Compound & Case & Method & Remark & Result \\
\hline
freestanding (001)-oriented monoclinic HfO₂ (P21/c) thin film with a thickness of 6 cation layers & 1 H₂O adsorbed on each surface per 26 Å² cell & r2SCAN+rVV10 & not checked against measurements & interlayer relaxation between cation layers 1 and 2 relative to the bulk (numbered from the surface, averaged over both faces) 0.7 %; interlayer relaxation between cation layers 2 and 3 relative to the bulk (numbered from the surface, averaged over both faces) 0.4 %; interlayer relaxation between cation layers 3 and 4 relative to the bulk (numbered from the surface, averaged over both faces) 0.5 % \\
a free-standing (101) film of 8 cation layers cut from polar orthorhombic (Pca21) Hf0.5Zr0.5O2 & polar axis c, Hf and Zr in alternate planes, with 1 × (O replaced by N on the positive face and H⁺ added on the negative face) per 37 Å² cell & r2SCAN+rVV10 & not checked against measurements & Δd_1,2/d_bulk (cation layers counted from the positive-polarization face) -8.1 %; Δd_2,3/d_bulk (cation layers counted from the positive-polarization face) 2.1 %; Δd_3,4/d_bulk (cation layers counted from the positive-polarization face) 0.3 %; Δd_4,5/d_bulk (cation layers counted from the positive-polarization face) 0.0 %; Δd_5,6/d_bulk (cation layers counted from the positive-polarization face) -1.5 %; Δd_6,7/d_bulk (cation layers counted from the positive-polarization face) 4.8 % \\
a free-standing (-111) film of 5 cation layers cut from monoclinic (P21/c) ZrO2 & with 4 × (O added as a peroxide) on each face per 44 Å² cell & r2SCAN+rVV10 & not checked against measurements & interlayer relaxation between cation layers 1 and 2 relative to the bulk (numbered from the surface, averaged over both faces) 0.6 %; interlayer relaxation between cation layers 2 and 3 relative to the bulk (numbered from the surface, averaged over both faces) -0.2 % \\